Q: What does rev-vdW-DF2 give for the elementary step CHCHCCHCH* + O* → CHCHCCHC* + OH* on Rh(100)?
A: The carbon-hydrogen distance in the activated complex (bond being broken) is 1.38 Å, the H-O separation at the saddle point for the nascent bond is 1.25 Å, the ν_imag of the transition state (magnitude, slab frozen) is 1474 cm-1, the net charge on the adsorbate at the saddle point (Bader partitioning) is -1.15 e and the ΔZPE‡ (forward) is -0.12 eV.

Task: estimate the rev-vdW-DF2 result for cyclo[CH(O)CHCHCH2CHCH]* → cyclo[CH(O)CHCHCHCHCH]* + H* on Ir(100).
Answer: carbon-hydrogen distance in the activated complex (bond being broken) 1.58 Å, ν_imag of the transition state (magnitude, slab frozen) 863 cm-1, net charge on the adsorbate at the saddle point (Bader partitioning) -0.54 e and ΔZPE‡ (forward) -0.20 eV